First-principles data

Formula  Theory  Result
cubic-phase GaN containing 10^16 Mg atoms/cm³ after growth at 1300 °C with anion share 0  Ours   (r2SCAN)  electronic chemical potential μe at T = 300 K 1.82 eV; acceptor level EA 0.127 eV
lithium-doped ZnO with a dopant concentration of 10^20 cm⁻³, grown at 1300 °C and anion share 1  HSE (33% exact exchange) defect energies in mass-action equations  electronic chemical potential μe at T = 300 K 0.534 eV; log₁₀ of the solute saturation concentration in cm⁻³ 20.74; μ − μ_sat -0.139 eV